We ran N12 on LiCd2InSe4 in I-42m and found that its hole mass (harmonic mean over directions) is 0.337 m_e, its shear modulus (Hill average) is 15.55 GPa, its Young's modulus (Hill average) is 41.25 GPa, its elastic constant C11 is 50.98 GPa, its elastic constant C12 is 32.15 GPa and its elastic constant C13 is 34.00 GPa.
When ZrPtPb in F-43m is calculated with DFT-LDA, the hole mass (harmonic mean over directions) is 0.320 m_e.
When AgCd2GaSe4 in I-4 is calculated with r2SCAN meta-GGA, the hole mass (harmonic mean over directions) is 0.230 m_e.
When Cd<sub>2</sub>Zn<sub>4</sub>SeS<sub>5</sub> in P1 is calculated with DFT-LDA, the hole mass (harmonic mean over directions) is 0.304 m_e.
We ran DFT-LDA on Ca<sub>2</sub>MgS<sub>3</sub> in P-3m1 and found that its hole mass (harmonic mean over directions) is 0.503 m_e.
We ran r2SCAN meta-GGA on SrSbAsO<sub>6</sub> in P312 (remark: doubtful) and found that its hole mass (harmonic mean over directions) is 4.452 m_e.
We ran rMGGAC on Na<sub>2</sub>LiSbSe<sub>4</sub> in I-4 and found that its hole mass (harmonic mean over directions) is 5.545 m_e.
When Mg<sub>2</sub>SnSiP<sub>4</sub> in I-4 is calculated with AK13, the hole mass (harmonic mean over directions) is 0.595 m_e.
We ran LMBJ on Zn2SiO4 in I-42m and found that its hole mass (harmonic mean over directions) is 2.232 m_e.
We ran GAM on TaNb3Co4Si4 in P-43m and found that its hole mass (harmonic mean over directions) is 0.600 m_e, its shear modulus (Hill average) is 123.7 GPa, its Young's modulus (Hill average) is 310.7 GPa, its highest zone-centre vibration of the computed cell is 389.8 cm⁻¹, its energy of mixing from NbCoSi and TaCoSi in the F-43m structure is -0.210 meV/atom and its Poisson's ratio (Hill average) is 0.256.
We ran r2SCAN-L on AgScSO5 in C2/c and found that its hole mass (harmonic mean over directions) is 2.927 m_e.
When Al4GaN5 in Immm is calculated with optB88-vdW, the hole mass (harmonic mean over directions) is 0.676 m_e.